1. In0.9375Al0.0625As0.9375Sb0.0625/GaSb on GaSb(001): HSE06 + spin-orbit coupling conduction band offset E_c(GaSb) − E_c(In0.9375Al0.0625As0.9375Sb0.0625) 0.800 eV, valence band offset E_v(In0.9375Al0.0625As0.9375Sb0.0625) − E_v(GaSb) -0.509 eV, calculated bandgap of In0.9375Al0.0625As0.9375Sb0.0625 0.298 eV, calculated bandgap of GaSb 0.589 eV
2. In0.875Al0.125As/MgS0.5Te0.5 on MgS0.5Te0.5(110): HSE06 + spin-orbit coupling (remark: this method failed a lab check: barrier for electrons) conduction band offset E_c(MgS0.5Te0.5) − E_c(In0.875Al0.125As) 1.374 eV
3. junction between Zn0.3125Mg0.6875S0.0625Se0.9375 and Cd0.0625Mg0.9375S0.8125Te0.1875, pseudomorphic on InP(001): HSE06 + spin-orbit coupling conduction band offset E_c(Cd0.0625Mg0.9375S0.8125Te0.1875) − E_c(Zn0.3125Mg0.6875S0.0625Se0.9375) 0.240 eV, valence band offset E_v(Zn0.3125Mg0.6875S0.0625Se0.9375) − E_v(Cd0.0625Mg0.9375S0.8125Te0.1875) -0.051 eV, calculated bandgap of Zn0.3125Mg0.6875S0.0625Se0.9375 3.008 eV, calculated bandgap of Cd0.0625Mg0.9375S0.8125Te0.1875 3.196 eV
4. junction between PbSnxTi1−xO3 (x = 0.75) and LaInO3, pseudomorphic on PbSn0.75Ti0.25O3(001): a dielectric-dependent hybrid + spin-orbit coupling (remark: this method failed a lab check: barrier for electrons) conduction band offset E_c(LaInO3) − E_c(PbSn0.75Ti0.25O3) 1.139 eV